## YMg<sub>2</sub>B<sub>6</sub> (space group #166)
DFT-PBEsol results
formation energy from the elements: -0.28 eV/atom

## NbMo<sub>3</sub>N<sub>4</sub> (space group #187)
RPBE results
remark: doubtful: it includes the strain energy of another functional's geometry
formation energy from the elements: -0.61 eV/atom